Computed values

According to DFT (PBEsol), rhombohedral Pb3CdSe2Te2 in #166 has a conduction-band effective mass of 0.15 m_0.
According to HSE06+D3, C5H4N2O3Te2 in P-1 (remark: doubtful) has a conduction-band effective mass of 3.27 m_0.